Calculated properties

crystal, space group, functional, result
ScCoSi, Pnma, r2SCAN, ρ_calc 5.04 g/cm3; energy relative to the most stable decomposition products -58 meV per atom; cohesive energy 5.26 eV atom⁻¹; electronic density of states at the Fermi level N(EF) 0.33 per eV per atom
BaZrAs₂, No. 166, r2SCAN, ρ_calc 5.82 g/cm3; energy relative to the most stable decomposition products -14 meV per atom; cohesive energy 4.70 eV atom⁻¹; electronic density of states at the Fermi level N(EF) 0.12 per eV per atom
NiPt₁₇S₃₆, No. 2, HSE06+D3, ρ_calc 7.76 g/cm3; energy relative to the most stable decomposition products 32 meV per atom
Ni₂Pt₂Zn₃Ge, No. 123, r2SCAN, ρ_calc 12.33 g/cm3; energy relative to the most stable decomposition products 65 meV per atom; cohesive energy 4.01 eV atom⁻¹; electronic density of states at the Fermi level N(EF) 0.31 per eV per atom
Cu₂GaAlTe₄, No. 82, r2SCAN+rVV10, ρ_calc 5.64 g/cm3; energy relative to the most stable decomposition products 1 meV per atom; cohesive energy 3.47 eV atom⁻¹
Cu₂FeS₃, No. 62, r2SCAN, ρ_calc 4.29 g/cm3; energy relative to the most stable decomposition products 53 meV per atom; cohesive energy 3.96 eV atom⁻¹; electronic density of states at the Fermi level N(EF) 0.52 per eV per atom
KTi₃Sb₄Te, No. 191, r2SCAN+rVV10, ρ_calc 5.34 g/cm3; energy relative to the most stable decomposition products 152 meV per atom; cohesive energy 3.78 eV atom⁻¹; electronic density of states at the Fermi level N(EF) 0.38 per eV per atom
MgHf₄Nb₆Sn₄C₈, No. 10, r2SCAN, ρ_calc 8.70 g/cm3; energy relative to the most stable decomposition products 14 meV per atom; cohesive energy 6.75 eV atom⁻¹
NdMg₂Ni, No. 63, r2SCAN, ρ_calc 4.84 g/cm3; energy relative to the most stable decomposition products 0 meV per atom; electronic density of states at the Fermi level N(EF) 0.60 per eV per atom
OsAsP, No. 14, r2SCAN, ρ_calc 10.31 g/cm3; cohesive energy 5.20 eV atom⁻¹
Pb2Sc4TiO12, P-1, r2SCAN, ρ_calc 6.18 g/cm3; energy relative to the most stable decomposition products 19 meV per atom
V₁₂WN₃, No. 148, r2SCAN, ρ_calc 7.22 g/cm3; energy relative to the most stable decomposition products 49 meV per atom; cohesive energy 5.49 eV atom⁻¹; electronic density of states at the Fermi level N(EF) 0.73 per eV per atom